Computed values

| crystal | space group | case | functional | calculated Eg [eV] | experiment |
|---|---|---|---|---|---|
| tetragonal Na2NbO6Ta | P4/mmm | -2% biaxial strain in the (001) plane | PBE | 1.7 | - |
| CuPt-type AsGa2Sb | - | +1.5% uniaxial strain along [0001] | LDA | 0.0 | unstrained GaAs0.5Sb0.5 (alloy, F-43m): band gap 0.81 eV |